| compound | symmetry | functional | result |
|---|---|---|---|
| Al2 Ca1 Se4 | Fddd | r²SCAN | cell volume per atom 25.4 A^3/atom |
| melilite-type Na2LiBe2F7 | - | r2SCAN, of the electrons alone, at long wavelengths | refractive index 1.334; birefringence 0.003 |
| ScAgHg2 | Fm-3m | PBEsol | logarithmically averaged phonon energy ħω_log 5.6 meV; λL (clean limit) 45 nm; coherence length ξ of the defect-free superconductor 1286 nm; electron–phonon coupling constant times mean square phonon energy 58 meV² |
| B10 Th2 Zr3 | P6/mmm | r²SCAN | formation energy from the elements -0.83 eV/atom |